Calculated properties

Q: What does ωB97X-D3(BJ) give for gaseous Bi(SiH3)⁻ (doublet, anion of: (silyl)bismuth)?
A: The bismuth–silicon distance is 2.568 Å.

Q: What does PBE0-D3(BJ) give for gaseous Bi(SiH3)3?
A: The d(Bi-Si), centre to ligand is 2.650 Å, the partial charge on the central Bi from IAO population analysis is 0.02 e and the q_Bader(Bi), central atom is -0.08 e.